Calculated properties

| crystal | system | method | result |
|---|---|---|---|
| gaseous IrOBr2 | name: dibromooxoiridium | ωB97M-V//ωB97X-D3(BJ) | Ir 5d share of the extra electron's orbital in the relaxed anion 49 %; O 2p share of the extra electron's orbital in the relaxed anion 25 %; Br 4p share of the extra electron's orbital in the relaxed anion 24 %; root-mean-square radius of the extra electron's orbital in the relaxed anion 1.8 Å |
| gaseous IrF3(NH2) | name: amidotrifluoroiridium | ωB97M-V//ωB97X-D3(BJ) | Ir 5d share of the extra electron's orbital in the relaxed anion 73 %; F 2p share of the extra electron's orbital in the relaxed anion 23 %; root-mean-square radius of the extra electron's orbital in the relaxed anion 1.4 Å |